Calculated properties

formula  system  theory  remark  thermodynamic threshold (T = 0 K) [eV]
gas-phase dissociative electron attachment e⁻ + HfCl2(NEtMe) → HfCl2 + NEtMe⁻  -  PBE0-D3(BJ)//ωB97X-D3(BJ)  not checked against measurements  3.58
gas-phase dissociative electron attachment e⁻ + PCl2(NEtMe) → PCl2⁻ + NEtMe  -  CCSD(T)//ωB97X-D3(BJ)  not checked against measurements  1.51
electron-induced dipolar dissociation of gaseous CH₂FCl into F⁻ and CH₂Cl⁺  -  CCSD(T)//ωB97X-D3(BJ)  not checked against measurements  10.02
electron-induced dipolar dissociation of gaseous SiBr₂I₂ into Br⁻ and SiBrI₂⁺  -  PBE0-D3(BJ)//ωB97X-D3(BJ)  not checked against measurements  7.71
gas-phase ion-pair formation e⁻ + AlCl3(NCMe) → AlCl3⁻ + MeCN⁺ + e⁻  NCMe: acetonitrile  CCSD(T)//ωB97X-D3(BJ)  not checked against measurements  12.04
the gas-phase dissociative ionization e⁻ + Co(NH2)(chd) → Co(chd) + NH2⁺ + 2 e⁻  chd: 1,3-cyclohexadiene  PBE0-D3(BJ)//ωB97X-D3(BJ)  not checked against measurements; a ground state's spin is unsure  14.51
gas-phase negative ion formation via e⁻ + RhOI₂ → RhOI⁻ + I  -  ωB97M-V//ωB97X-D3(BJ)  not checked against measurements; unsure, as CCSD(T) disagrees  -1.45
gas-phase dissociative electron attachment e⁻ + MoCl5(OMe2) → MoCl4(OMe2)⁻ + Cl  -  B2GP-PLYP-D3(BJ)//ωB97X-D3(BJ)  not checked against measurements  -0.59